Computed values

Formula; Symmetry; System; measured; Method; Remark; Result
Hf3O8Sr2; C2/m; substitutional Fe on the Hf site, site 4h at 0 0.26 0.5; -; HSE06 hybrid DFT; -; "(0/+) level relative to the valence band maximum 1.15 eV; donor ionization energy (0/+) 4.81 eV; acceptor ionization energy (−/0) 1.29 eV; (−/0) level's depth below the conduction band minimum 4.66 eV; (2−/−) level relative to the valence band maximum 3.74 eV; (2−/−) level's depth below the conduction band minimum 2.21 eV"
vanadium aluminum carbide MAX phase; -; dilute Ga dopant; -; r2SCAN meta-GGA; it replaces Al; "E_sol at the solubility limit 0.03 eV; solute relaxation volume -0.8 Å³ per solute atom"
BaFGaO4Sr2; I4/mcm; substitutional Cl on the O site; -; HSE06 hybrid DFT; further charges may be stable; "(−/+) level relative to the valence band maximum 4.99 eV; (−/+) level's depth below the conduction band minimum 0.74 eV"
zinc-blende InP; F-43m; C on P's site next to Mg on In's site; -; HSE06 hybrid DFT; -; "E_bind for EF = Ev + Eg/2 (positive means attraction) -0.41 eV; E_bind for n-type limit, EF = Ec (positive means attraction) -0.41 eV; E_bind for neutral pair from neutral constituents (positive means attraction) 0.03 eV"
CaGeSr; Pnma; neutral Sr vacancy defect, Sr-rich; -; r2SCAN meta-GGA; -; ΔEf 2.73 eV
Li4O5W; P-1; substitutional vanadium on the Li site, site 2i at 0.07 0.19 0.7; -; r2SCAN with HSE06 band edges; further charges may be stable; "unpaired-electron count n_unp at a net charge of +4 0.00; unpaired-electron count n_unp at a net charge of +3 1; unpaired-electron count n_unp at a net charge of +2 2; unpaired-electron count n_unp at a net charge of +1 3; unpaired-electron count n_unp at a net charge of -1 3; unpaired-electron count n_unp at a net charge of -2 2"
α-As2Te3; C2/m; Sn on As's site, site 4i at 0.29 0 0.86; -; r2SCAN+rVV10 with HSE06 band edges; -; "unpaired-electron count n_unp at a net charge of +1 0.00; unpaired-electron count n_unp at a net charge of 0 1; unpaired-electron count n_unp at a net charge of -1 0.00"
TiNiP; Pnma; -; -; r2SCAN meta-GGA; -; average volume per atom 12.3 A^3/atom
KNaFeSi4O10; P-1; (001) surface, ending in O over O and NaFe; -; r2SCAN+U; -; directionally averaged tensile surface stress -0.8 N/m
delafossite YCuO2; R-3m; neutral O vacancy, O-rich; -; r2SCAN meta-GGA; -; "unrelaxed formation energy E_f 6.02 eV; net moment change 0.0 μ_B"
Au2BaSb2 (001); P21/m; Ba-terminated, with Sb beneath and, on the other side, Au-terminated, with 2 Sb beneath; -; r2SCAN+rVV10; -; "γ_avg 0.87 J/m^2; average of the principal surface stresses (mean of both faces, tension positive) -0.2 N/m"
W2MoSe2S4; P-6m2; Se on S's site, site 2h at 1/3 2/3 0.25, in the growth that favours it most; -; r2SCAN+rVV10 with HSE06 band edges; -; formation energy (charge 0, Fermi level at VBM) -0.02 eV
CsCuS4; P212121; substitutional Cl on the S site, site 4a at 0.18 0.9 0.1; -; r2SCAN+rVV10 with HSE06 band edges; -; "unpaired-electron count n_unp at a net charge of +1 0.00; unpaired-electron count n_unp at a net charge of 0 1; unpaired-electron count n_unp at a net charge of -1 0.00"
GdRhSi (001); Pnma; terminated by a half-occupied layer of Si, with a half-occupied layer of Rh, a half-occupied layer of Rh, a half-occupied layer of Si and Gd beneath; -; r2SCAN meta-GGA; -; Gd magnetic moment (topmost sites, within atomic spheres) 7.10 μ_B
Ba2OTe; P4/nmm; substitutional N on the Te site, in the growth that favours it most; -; r2SCAN+rVV10 with HSE06 band edges; -; "formation energy (charge +1, Fermi level at VBM) 1.45 eV; formation energy (charge 0, Fermi level at VBM) 2.34 eV; formation energy (charge -1, Fermi level at VBM) 4.21 eV"
BaTi4O9; Pmmn; (012) surface, ending in O over Ba (out of BaTi2O), TiO3, Ti, O, O, O, O, Ti2O (out of BaTi2O) and O, from the bulk band edges; -; r2SCAN meta-GGA; -; CBM depth below vacuum 3.34 eV
Ba2ZnMoO6; Fm-3m; (100) surface, ending in ZnMoO4 over O, from the bulk band edges; -; r2SCAN meta-GGA; -; CBM depth below vacuum 4.44 eV
Ag2CdGeSeTe3; Cm; Ge vacancy defect; -; r2SCAN+rVV10 with HSE06 band edges; -; "unpaired-electron count n_unp at a net charge of +2 0.00; unpaired-electron count n_unp at a net charge of 0 0.00; unpaired-electron count n_unp at a net charge of -1 1"
Ni3Sc2Si (10-10); P63/mmc; Sc2Ni-terminated, with 2 Ni beneath; -; r2SCAN meta-GGA; -; "change in distance of the outermost Sc atoms from the slab midplane on relaxation 0.06 Å; change in distance of the outermost Ni atoms from the slab midplane on relaxation -0.05 Å"
Ge2LaNi2Zr (10-11); P-3m1; Zr-terminated, with Ni beneath; -; r2SCAN meta-GGA; -; WF 3.08 eV
ScTe5; Cm; -; -; r2SCAN+rVV10; -; calculated single-layer band gap 0.00 eV
β-K2SO4-type barium orthosilicate; -; -; formation enthalpy -2287.8 kJ/mol (298 K); r2SCAN meta-GGA; -; ΔHf -3.26 eV/atom
monoclinic zirconia; P21/c; substitutional Ge on the Zr site neighboring substitutional N on the O site; -; PBE0; "the host may rearrange around Ge_Zr–N_O(+7); Ge_Zr–N_O(+7) may not be converged; Ge_Zr–N_O(+5) has rearranged away from the named sites"; (5+/7+) level relative to the valence band maximum 0.77 eV
GaPdU (11-21); P-62m; terminated by 2 Pd, with 2 U beneath; -; r2SCAN meta-GGA; -; WF 3.38 eV